compound & space group & case & theory & remark & result \\
\hline
Li$_{2}$Ba$_{2}$ZrS$_{5}$ & C2/m, no. 12 & (010) surface, t$_{film}$ = 6.0 Å & r2SCAN+rVV10 & - & calculated bandgap energy 0.6 eV \\
Ru$_{3}$Ir & P6$_{3}$/mmc, no. 194 & - & HISS & - & D(E) averaged from about 0.2 eV below to about 0.2 eV above E$_{F}$ 0.689 states/eV per atom \\
In$_{6}$NPAs$_{4}$ & Pm, no. 6 & neutral V$_{In}$ center (site 1 of 6), 24-atom simulation cell & HISS & doubtful & total spin magnetic moment of the cell 1 μ_B \\
TiCl$_{2}$ & R3m, no. 160 & nanosheet, 1 monolayer & TASK & - & calculated direct band gap 1.337 eV \\